DFT results

PBEsol on r²SCAN geometries predicts that a recoiling Ga atom in GaP (space group F-43m) (bonded to 4 P, 144-atom cell at 0 K, kicked along [-1 -0.72 0.65], 11° from pointing at a bonded neighbour, on a line that passes 0.5 Å from the P atom 2.3 Å ahead, one trajectory after a recoil of 17.2 eV) (remark: not checked against measurements) has a trajectory's peak potential energy above that of the defect-free crystal of 13.00 eV. r²SCAN molecular dynamics gives the N PKA in hexagonal GaN (space group P6_3mc, no. 186) (wurtzite structure, bonded to 4 Ga, 192-atom cell at 0 K, kicked along [-1 0.57 0.43 0.55], 33° from pointing at a bonded neighbour, on a line that passes 1.1 Å from the Ga atom 1.6 Å ahead, one trajectory after a recoil of 17.2 eV) a PE at 27.06 fs, referenced to the perfect lattice of 12.39 eV, a PE at 39.56 fs, referenced to the perfect lattice of 13.79 eV, a PE at 58.59 fs, referenced to the perfect lattice of 13.26 eV, a PE at 86.89 fs, referenced to the perfect lattice of 13.08 eV, a PE at 132.47 fs, referenced to the perfect lattice of 12.79 eV and a PE at 195.63 fs, referenced to the perfect lattice of 11.94 eV. RPBE on r²SCAN geometries predicts that the Si PKA in N2OSi2 (sinoite structure, axes c < b < a, bonded to 3 N and 1 O, 200-atom cell at 0 K, kicked about 3° off [100], 59° from pointing at a bonded neighbour, on a line that passes 1.5 Å from the N atom 0.9 Å ahead, one trajectory after a recoil of 51.4 eV) (remark: not checked against measurements) has a trajectory's peak potential energy above that of the defect-free crystal of 35.90 eV. RPBE on r²SCAN geometries gives the C PKA in cubic CSi (space group F-43m, no. 216) (bonded to 4 Si, 184-atom cell at 0 K, kicked along [-0.2 -1 -0.57], 29° from pointing at a bonded neighbour, on a line that passes 0.9 Å from the Si atom 1.6 Å ahead, one trajectory after a recoil of 35.7 eV) (remark: not checked against measurements) a trajectory's peak potential energy above that of the defect-free crystal of 25.93 eV. r²SCAN molecular dynamics predicts that a recoiling As atom in AlAs (space group F-43m) (bonded to 4 Al, 144-atom cell at 0 K, kicked along [1 0.08 0.09], 55° from pointing at a bonded neighbour, on a line that passes 1.5 Å from the Al atom 4.5 Å ahead, one trajectory after a recoil of 14.3 eV) has a PE at 6.74 fs, referenced to the perfect lattice of 0.85 eV, a PE at 8.65 fs, referenced to the perfect lattice of 1.31 eV, a PE at 12.59 fs, referenced to the perfect lattice of 2.35 eV, a PE at 18.9 fs, referenced to the perfect lattice of 3.72 eV, a PE at 28.21 fs, referenced to the perfect lattice of 5.16 eV and a PE at 41.62 fs, referenced to the perfect lattice of 7.47 eV. r²SCAN molecular dynamics gives the B PKA in cubic BN (space group F-43m, no. 216) (bonded to 4 N, 184-atom cell at 0 K, kicked about 3° off [110], 38° from pointing at a bonded neighbour, on a line that passes 0.1 Å from the B atom 2.5 Å ahead, one trajectory after a recoil of 27.1 eV) a PE at 2.05 fs, referenced to the perfect lattice of 3.18 eV, a PE at 3.08 fs, referenced to the perfect lattice of 6.53 eV, a PE at 4.72 fs, referenced to the perfect lattice of 9.95 eV, a PE at 7.25 fs, referenced to the perfect lattice of 12.17 eV, a PE at 10.2 fs, referenced to the perfect lattice of 15.27 eV and a PE at 15.08 fs, referenced to the perfect lattice of 19.54 eV. PBEsol on r²SCAN geometries predicts that the Ga PKA in cubic GaSb (space group F-43m, no. 216) (bonded to 4 Sb, 144-atom cell at 0 K, kicked about 3° off [111], 3° from pointing at a bonded neighbour, on a line that passes 0.1 Å from the Sb atom 2.6 Å ahead, one trajectory after a recoil of 14.3 eV) (remark: not checked against measurements; the pseudopotentials are a few % off in the closest collision) has a trajectory's peak potential energy above that of the defect-free crystal of 10.50 eV.